Calculated properties

formula  symmetry  case  functional  remark  log₁₀ Keq for the pairing reaction X + Y ⇌ XY at 100 °C (dilute limit, concentrations normalized per host atom)  log₁₀ Keq for the pairing reaction X + Y ⇌ XY at 400 °C (dilute limit, concentrations normalized per host atom)
Cu  Fm-3m  F-P pair (F on Cu's site and P on Cu's site), 108-site supercell  r2SCAN  not checked against measurements; the two sharing one site, which wasn't tried, may be lower; only an order of magnitude, with no vibrational entropy  3.9  2.1
Al (aluminum)  Fm-3m  Cu-Ti complex formed by replacing two Al atoms with one Cu and one Ti, 108-site supercell  r2SCAN  not checked against measurements; may not be converged with the k-mesh; only an order of magnitude, with no vibrational entropy  1.9  1.7
CuAl2 (copper dialuminide)  I4/mcm  pair of Ti atoms, each substituting for Al,, θ phase structure, 96-site supercell  PBEsol on rescaled r2SCAN geometries  not checked against measurements; may not be converged with the k-mesh; only an order of magnitude, with no vibrational entropy  2.2  1.5